First-principles data

RaYb2F8 (#12) by r2SCAN -> V/N 14.0 Å^3/atom
PdPt2Cu (P4/mmm) by r2SCAN -> V/N 14.3 Å^3/atom
K2Mg2Se2S (#12) by r2SCAN+rVV10 -> V/N 27.5 Å^3/atom
CoPd2Au (#123) by r2SCAN -> V/N 14.7 Å^3/atom
Ca3Pd2Pt7 (R-3m) by r2SCAN -> V/N 18.3 Å^3/atom
Sc6ZnGa5 (Cmmm) by r2SCAN -> V/N 18.6 Å^3/atom
LaInGe2 (P4/mmm) by r2SCAN -> V/N 23.5 Å^3/atom
Pa5S6 (#12) by r2SCAN -> V/N 22.3 Å^3/atom